Q: What does HSE06-D3(BJ)//r²SCAN+rVV10 give for the etch step *YF + *O + HF(g) + HF(g) → *YF-F + *O-H + HF(g) (HF splitting its H-F bond over YF and O, with a second HF as the proton's relay) on fluorine-modified bixbyite Y2O3(111) with bridging fluorine at an areal density of 3.1 atoms/nm² (at a site with one Y that starts bonded to O at 2.21, O at 2.27, O at 2.30, O at 2.32, O at 2.34 and F at 2.40 Å, 1.94 nm² cell) (remark: not checked against measurements)?
A: The ΔE (separated reactants → separated products) is -1.53 eV, the ΔEr for the most favorable site identified (isolated reactants → isolated products) is -1.57 eV, the ΔE_rxn from isolated reactants to adsorbed products (before desorption) is -2.26 eV and the desorption energy of the gas-phase product is 0.73 eV.

Q: What does DFT-PBEsol give for a pair made of a vacant Zr site and interstitial N in cubic Al3 Zr1 [No. 221] (remark: not checked against measurements)?
A: The ΔEf relative to the most stable N site (Al-rich limit set by E_f = 0 for a native defect) is 0.00 eV, the ΔEf relative to the most stable N site (Zr-rich limit set by E_f = 0 for a native defect) is 1.05 eV and the formation energy relative to the most stable N site, at the midpoint of the chemical potential range is 0.37 eV.

Task: estimate the HSE06//r²SCAN+rVV10 result for β-Si3N4(10-10) with 4.5 NH2 and 4.5 NH per nm², after replacing 0.8 NH2 per nm² by Cl (1.32 nm² cell).
Answer: E_VBM − E_vac for the upper half of the slab -5.72 eV and conduction band minimum of the slab's upper half relative to vacuum -0.84 eV

Task: estimate the DFT (r2SCAN) result for a pair made of F replacing O and B replacing Be in bromellite (BeO) (ground-state structure at each charge state q) (remark: not checked against measurements).
Answer: Ω_rel for q = +1 with EF at the valence-band maximum 3.0 Å³, relaxation volume in charge state +1 with the Fermi level at the conduction band minimum 10.9 Å³, slope of defect formation energy vs. (001) biaxial tensile strain, charge state +1, Fermi level at VBM -49 meV/%, minimum ∂E_form/∂ε over orientations, uniaxial tension along [100] with lateral relaxation, charge state +1, Fermi level at Ev -51 meV/% and max. dE_f/dε over orientations (uniaxial stress ∥ [100], tensile ε > 0, q = +1, EF = E_VBM) 46 meV/%

Task: estimate the harmonic transition-state theory on optB88-vdW//rev-vdW-DF2 result for the reaction SiH3CH3* → SiH2CH3* + H* on Si-terminated NiSi2(111) precovered with 5.2 CH2CHCH2 per nm² (1.15 nm² cell) (remark: the same calculation in rev-vdW-DF2 missed its lab check on clean surfaces' barriers; the surface itself rearranges; the layer has a lower arrangement that the search missed; the search may have missed a lower arrangement of the layer).
Answer: log10 of the rate constant of the forward reaction in s⁻¹ at 200 °C -5.8, log10 of the rate constant of the forward reaction in s⁻¹ at 300 °C -3.0, log10 of the rate constant of the forward reaction in s⁻¹ at 400 °C -0.9 and log10 of the site-normalized backward rate constant in s⁻¹ at unit coverages, 300 °C -2.8

Q: What does G0W0@ωB97X-D3(BJ)//ωB97X-D3(BJ) give for gaseous Rh(hfac)(C2H4)2 (name: bis(ethylene)(hexafluoroacetylacetonato)rhodium) (remark: not checked against measurements)?
A: The IE of occupied level 25, numbered from the top with degenerate levels merged is 18.5 eV, the IE of occupied level 26, numbered from the top with degenerate levels merged is 19.6 eV, the IE of occupied level 27, numbered from the top with degenerate levels merged is 20.0 eV, the IE of occupied level 28, numbered from the top with degenerate levels merged is 20.4 eV, the IE of occupied level 29, numbered from the top with degenerate levels merged is 20.9 eV and the IE of occupied level 30, numbered from the top with degenerate levels merged is 22.0 eV.

Task: estimate the r²SCAN + one-dimensional multiphonon theory with HSE06 coupling result for As on Si's site next to interstitial H in 4H-SiC [P63mc] (on the quasi-cubic site of Si, net spin 1 μB at charge +1 and 0 μB at charge 0, in a metastable form at charge 0) (remark: one charge is never the lowest (negative U); such values missed their lab check badly, and real capture can be far faster).
Answer: hole-capture cross section of the 0 charge state at 300 K, direct multiphonon process 3.4e-15 cm²

Q: What does DFT (r2SCAN) give for an O atom (bonded to 3 In; 3.56 Å from the defect) at an O vacancy (charge +2; the missing O was bonded to 1 In, 2 Ga and 1 Zn; nearest metals Zn at 2.4 Å, Ga at 2.5 Å, In at 2.8 Å, Ga at 2.9 Å and Ga at 3.5 Å) in amorphous multicomponent oxide with In, Ga and Zn cations in a mole ratio of 3:2:1 (remark: such values missed their lab check; a learned potential made the glass; the sign means little, as η is near 1)?
A: The ¹⁷O quadrupolar coupling constant C_Q is 5.65 MHz and the EFG asymmetry parameter η is 0.94.

Q: What does transition-state theory on RPBE with r²SCAN+rVV10's prefactor give for the isolated Al adatom on Au(111) at an A step (square microfacet) (remark: the same calculation in r2SCAN+rVV10 missed its lab check on barriers; a lower site may have been missed; the adatom is metastable, as it's lower once it enters or rearranges the surface; only a scale, as the barrier is under 3 kT)?
A: The hop frequency per pathway on the terrace at 25 °C is 4.3e+11 s⁻¹, the hop frequency per pathway on the terrace at 100 °C is 6.6e+11 s⁻¹, the hop frequency per pathway on the terrace at 250 °C is 1.1e+12 s⁻¹ and the hop frequency per pathway on the terrace at 400 °C is 1.4e+12 s⁻¹.

Task: estimate the DFT (LDA) result for wurtzite AlN with 25% Sr and 25% Sn on the cation sublattice (stress-free, single Al24Sr12Sn12N48 special quasirandom structure, lowest-barrier path found without constraints for polarization reversal in 48 formula units) (remark: not checked against measurements).
Answer: activation barrier for ferroelectric switching 43.1 meV per formula unit

Task: estimate the DD-r²SCAN result for a pair made of antisite N on the O sublattice and F replacing O in orthorhombic N2 O1 Si2 [No. 36] (ground-state structure at each charge state q) (remark: not checked against measurements).
Answer: Ω_rel for q = +1 with EF at the valence-band maximum 1.9 Å³ and relaxation volume in charge state +1 with the Fermi level at the conduction band minimum 12.0 Å³

Task: estimate the DFT (r2SCAN) result for a Ga atom (bonded to 4 O; 3.15 Å from the defect) at an O vacancy (charge +2; the missing O was bonded to 2 In and 2 Zn; nearest metals Zn at 1.8 Å, Zn at 2.0 Å, In at 2.4 Å, In at 2.4 Å and Ga at 3.1 Å) in amorphous multicomponent oxide with In, Ga and Zn cations in a mole ratio of 5:1:3 (remark: not checked against measurements; a learned potential made the glass; includes a lasting rearrangement of the glass; without the cell's charged background, about 0.2 eV higher per unit of positive charge; with the core hole its sign may differ).
Answer: Ga 1s binding energy shift in the initial-state approximation, relative to the Ga mean in the pristine film 0.35 eV and initial-state contribution to the Ga 1s binding energy shift, referenced to the same atom with no defect present 0.39 eV

Task: estimate the PBEsol ΔSCF on r²SCAN+rVV10 geometries result for a surface Si atom (bonded to 3 Si, and to Si of the adsorbate; 1.9 Å below the adsorbate-free surface's top heavy atom) beside reacted SiH2 (turned into ClH2Si (with Cl from the slab, on Si)) on Cl-terminated Si(100)-(2×1) (one Cl per dimer atom) (surface coverage 0.85 nm⁻²) (remark: its lab check passed, but had no case like this; other products may be lower).
Answer: binding energy Eb of the silicon 2p3/2 level with respect to the vacuum level of the surface without adsorbates (calibrated to one measured line) 105.03 eV and silicon 2p3/2 core-electron binding energy shift (ΔCEBE) from the same level in the substrate 0.02 eV

Task: estimate the DFT (r2SCAN) result for interstitial C at the RuAl(110)/O-terminated α-quartz SiO2(0001) interface (lowest-energy site, one solute atom per 1.26 nm², 10:6 surface unit cell match, twist angle 0°, SiO2 strain 1.1% and -1%) (remark: an idealized interface, with no sites tried inside the SiO2; the partner has distorted; may not be fully relaxed; the host has moments that may be an artifact; the interface was relaxed in a higher electronic state).
Answer: solute-to-nearest-Ru distance for the C solute 1.93 Å, solute-to-nearest-Al distance for the C solute 2.05 Å, q_Bader of the C solute -1.44 e and Voronoi cell volume of the C solute 14.1 Å³

Task: estimate the r²SCAN+rVV10 result for a surface Ti atom (bonded to 5 O, and to Cl of the adsorbate; 1.6 Å below the adsorbate-free surface's top heavy atom; one of 2 alike) beside intact adsorbed SiHCl3 on hydroxylated anatase TiO2 (001) facet with 4.7 singly coordinated OH groups per nm² (surface coverage 0.78 nm⁻²) (remark: the real surface's full reconstruction is left out).
Answer: length of the shortest titanium–oxygen bond 1.76 Å, longest Ti–O bond 2.14 Å and r(Ti_surf–Cl_ads) 2.51 Å

Q: What does PBE0-D3(BJ)//ωB97X-D3(BJ) give for gas-phase ligand exchange between ReF6 and AlH3 to form ReHF5 and AlH2F (remark: not checked against measurements; strong spin-orbit coupling is left out)?
A: The ΔH≠ at T = 298 K, doublet spin surface, step 2 of 2, relative to separated reactants is -106.1 kJ mol⁻¹.

Task: estimate the hybrid DFT (HSE06) result for Ga substituting for As near the interface of Al2O3 with the cation-terminated In0.5Ga0.5As(001) surface (2.6 Å into the In0.5Ga0.5As from interface 1, the upper cation-terminated (001) face of In0.5Ga0.5As against Al2O3, at a site bonded to 2 Ga + 2 In, Fermi level at the VBM of In0.5Ga0.5As, against α-Ga and grey As) (remark: one site in one model; includes a wider rearrangement of the stack; not converged with the cell's size; a hybrid's energy for a metal is a doubtful reference; not checked against measurements).
Answer: E_f (q = 0) 1.20 eV

Q: What does DD-PBE0 give for interstitial O in amorphous InGaZnO4 (at a site where it rests at charge 0 as a peroxide ion, with O bonded to Ga at 1.87 Å, Zn at 2.24 Å, and O bonded to Zn at 2.02 Å, Zn at 2.17 Å, In at 2.31 Å, Fermi level at the conduction band minimum, against ½O2) (remark: a learned potential made the glass; not checked against measurements, and a related check on crystals missed; a single hole may be bound too weakly; one site in one model)?
A: The E_f (q = -1) is -0.02 eV.

Q: What does DFT (r2SCAN) give for cubic Al1 Fe1 [No. 221] ([111] tensile deformation with full transverse and shear relaxation) (remark: this method missed its lab check; a lower, probably false magnetic state was set aside; run without spin, though a magnetic state lies lower at the highest stress; in r2SCAN an instability sets in before the peak)?
A: The ideal tensile strength σ_ideal at the first Cauchy stress maximum is 31.6 GPa and the theoretical strength as a fraction of the modulus of elasticity E is 0.082.

Q: What does HISS give for interstitial H in cubic Mg1 O1 [No. 225] (total spin moment of 1 μB in the 0 charge state and 0 μB in the -1 charge state) (remark: one charge is never the lowest (negative U); such values missed their lab check)?
A: The reorganisation energy λ for q = 0, starting at the q = -1 equilibrium geometry is 2.04 eV, the dimensionless Huang–Rhys coupling constant S for the defect relaxing in charge state 0 from its charge -1 geometry is 30, the energy of the effective phonon mode at charge 0, 1D configuration coordinate for the 0/-1 transition is 63 meV, the reorganisation energy λ for q = -1, starting at the q = 0 equilibrium geometry is 2.31 eV, the dimensionless Huang–Rhys coupling constant S for the defect relaxing in charge state -1 from its charge 0 geometry is 33 and the energy of the effective phonon mode at charge -1, 1D configuration coordinate for the 0/-1 transition is 68 meV.

Q: What does DFT (r2SCAN) give for In on Ga's site next to O on N's site in wurtzite GaN [P63mc] (charge +1) (remark: such values missed their lab check, which had only other elements)?
A: The Ga 2p core-electron binding energy shift ΔCEBE referenced to defect-free bulk (initial-state model, mean of 3 atoms at a distance of 2.5 Å from the defect centre) is 0.81 eV.

Q: What does hybrid DFT (HSE06) give for hydrogen interstitial defect in a-In-Sn-O, In/Sn = 9/1 (153-atom model no. 2) (remark: a learned potential made the glass; not checked against measurements; the RPA puts such levels lower in energy)?
A: The (+1/-1) CTL below the CBM (minimum-energy site for each charge, hydridic H only at -1) is -1.38 eV.

Task: estimate the RPBE//rev-vdW-DF2 result for the reaction CH3C(O)O* → CH3CO* + O* on Pt(111) (remark: not checked against measurements).
Answer: ΔEr (each adsorbed species calculated separately) 0.93 eV

Q: What does DFT (r2SCAN) give for a Ga atom (bonded to 5 O; 2.40 Å from the defect) at interstitial H (charge +1; as a hydroxyl; nearest metals Ga at 2.4 Å, Ga at 2.4 Å, Ga at 2.7 Å, In at 3.1 Å and Ga at 3.1 Å) in amorphous multicomponent oxide with In, Ga and Zn cations in a mole ratio of 1:4:1 (remark: such values missed their lab check; a learned potential made the glass)?
A: The ⁷¹Ga C_Q is 13.1 MHz and the EFG asymmetry parameter η is 0.14.